DFT results

When rhombohedral CoFe (R3̄m) is calculated with r²SCAN, the density of states within about 0.2 eV of the Fermi level is 0.782 states/eV per atom, the mean Fermi velocity is 3.510 10⁵ m/s, the spin polarisation near the Fermi level is -68.30 % and the largest spin moment on one atom is 2.787 μB. In experiments on CoFe (CuZn type, Pm-3m), the ordered moment is 3 μB (for Fe, ordered state).
When trigonal CsScMo₂O₈ (cesium scandium molybdate) (P3̄m1) (-0.5% uniaxial deformation along [11̄00]) is calculated with HSEsol, the theoretical smallest direct gap is 5.077 eV.
When rhombohedral CdMgTe₂ (R3m) (under biaxial strain of -0.75% in the (0001) plane) is calculated with GGA-PBEsol (remark: doubtful), the mean electronic relative permittivity is 7.008 and the long-wavelength refractive index (mean over directions) is 2.647.
We ran GGA-PBEsol on monoclinic Cd₃MgO₈Sn₂ (Pm) (under biaxial strain of -2% in the (100) plane) and found that its volume is 12.0 Å³/atom.